Simulation summary

Within PBEsol, Fe on Co's site in B20 CoSi (P213) (remark: not checked against measurements) is found to have a V_rel of 0.4 Å³, a solute local moment of 0.0 μB, a total magnetization change on defect formation of 0.0 μB, a dE_f/dε for biaxial strain in the (001) plane, tension positive of -8 meV/% and a strain coefficient of the formation energy for uniaxial stress along [100], tension positive of -3 meV/%.